[r2SCAN meta-GGA] BiAu2Mg in No. 123: quadrupole coupling size (Bi) = 79.8 MHz, highest NQR line (Bi) = 13.3 MHz
[r2SCAN meta-GGA] MgNiGe2 in P4/nmm: quadrupole coupling size (Ni) = 15.1 MHz, highest NQR line (Ni) = 7.54 MHz
[r2SCAN meta-GGA] Zn2Pt2ZrSr in No. 164: quadrupole coupling size (Zr) = 2.62 MHz, highest NQR line (Zr) = 0.785 MHz, field gradient Vzz (Zn) = 8.23 ×10²¹ V/m², field gradient's asymmetry (Zn) = 0.00, quadrupole coupling size (Zn) = 24.3 MHz, highest NQR line (Zn) = 7.28 MHz
[r2SCAN meta-GGA] Pb4BaCs2 in No. 63: quadrupole coupling size (Ba) = 58.4 MHz, highest NQR line (Ba) = 30.5 MHz
[r2SCAN meta-GGA] NiLaSi2 in No. 63: quadrupole coupling size (Ni) = 6.28 MHz, highest NQR line (Ni) = 3.20 MHz
[r2SCAN meta-GGA] BaAs2O6 in No. 193: quadrupole coupling size (As) = 5.88 MHz, highest NQR line (As) = 2.94 MHz, field gradient Vzz (O) = -10.8 ×10²¹ V/m², field gradient's asymmetry (O) = 0.99, quadrupole coupling size (O) = 6.69 MHz, highest NQR line (O) = 1.77 MHz
[r²SCAN+rVV10] AlGaNa2Se4 in No. 82: quadrupole coupling size (Al) = 5.12 MHz, highest NQR line (Al) = 1.53 MHz, field gradient Vzz (Se) = 18.7 ×10²¹ V/m², field gradient's asymmetry (Se) = 0.85
[r2SCAN meta-GGA] Ni2ScCaAs2 in No. 194: quadrupole coupling size (Sc) = 10.0 MHz, highest NQR line (Sc) = 2.15 MHz, field gradient Vzz (Ni) = 4.27 ×10²¹ V/m², field gradient's asymmetry (Ni) = 0.00, quadrupole coupling size (Ni) = 16.7 MHz, highest NQR line (Ni) = 8.37 MHz
[r2SCAN meta-GGA] defect chalcopyrite Ga2ZnS4 in No. 82: quadrupole coupling size (S) = 16.8 MHz, highest NQR line (S) = 8.73 MHz
[r2SCAN meta-GGA] LaIn6Bi in Cmmm: quadrupole coupling size (Bi) = 360 MHz, highest NQR line (Bi) = 56.3 MHz
[r²SCAN+rVV10] Na2KBS3 in No. 59: quadrupole coupling size (Na) = 2.02 MHz, highest NQR line (Na) = 1.01 MHz, field gradient Vzz (B) = 2.43 ×10²¹ V/m², field gradient's asymmetry (B) = 0.04, quadrupole coupling size (B) = 2.38 MHz, highest NQR line (B) = 1.19 MHz
[r2SCAN meta-GGA] Zn2Au3Pd3 in No. 189: quadrupole coupling size (Zn) = 9.26 MHz, highest NQR line (Zn) = 2.78 MHz